DFT results

tetragonal ordered Zr<sub>0.75</sub>Ti<sub>0.25</sub>O<sub>2</sub> (space group I-42m, no. 121) was studied in MACE-MPA-0 (machine-learned potential), where its mixing energy relative to ZrO<sub>2</sub> and TiO<sub>2</sub> in the P42/nmc structure equals -36.24 meV atom⁻¹.